Calculations on an S atom (in F3S, which has no bond to the surface; bonded to 3 F) of reacted SF6 (split into F3S (with no bond to the surface) and 3 × F (on Ru)) on Ru(0001), with a quarter layer of O in hcp hollows (2×2) (coverage 0.99 per nm²) with r²SCAN ΔSCF on r²SCAN+rVV10 geometries (remark: not checked against measurements; other products may be lower) yield an initial-state part of the S 2p3/2 shift (relative to S bonded to 6 F in gaseous SF6, after adding the adsorbate-free surface's work function) of -3.08 eV.